Simulation summary

Within r2SCAN+rVV10, Be_Al at the 180° domain wall parallel to (11-20) in hexagonal wurtzite AlN (inversion domain boundary of armchair type, q = -1, areal defect density 1/(107 Å²)) is found to have a minimum Be bond length at the lowest-energy domain-wall site of 1.78 Å, a q_Bader(Be) at the most stable domain-wall site of 1.73 e, a d_min(Be) in the preferred domain of 1.82 Å and a Bader charge on Be in the energetically favored domain of 1.73 e.
Be_Zn at the 180° domain wall parallel to (21-30) in hexagonal wurtzite ZnO (IDB* inversion domain boundary, kinks every 2½ unit cells, wall step by motion of these kinks, defect charge 0, 1 defect per 89 Å² of wall) was studied in r2SCAN+rVV10, where its minimum Be bond length at the lowest-energy domain-wall site equals 1.68 Å, its q_Bader(Be) at the most stable domain-wall site equals 1.77 e, its d_min(Be) in the preferred domain equals 1.69 Å and its Bader charge on Be in the energetically favored domain equals 1.77 e.